When Na2CaGeCl6 (space group R3) (-0.75% biaxial strain in the (0001) plane) is calculated with DFT (PBEsol), the static dielectric constant κ is 11.6.
When rhombohedral InTi2C (space group No. 160) is calculated with rMS-RPBEl, the cell volume per atom is 15.2 A^3/atom.
When rhombohedral SnIn2S2Te2 (space group No. 160) is calculated with r2SCAN meta-GGA, the DOS near E_F (about ±0.2 eV) is 0.249 states/eV per atom.
We ran SevenNet-0 (machine-learned potential) on rhombohedral ordered Mg0.5Hg0.5O (space group No. 166) and found that its bulk modulus B_0 is 98 GPa.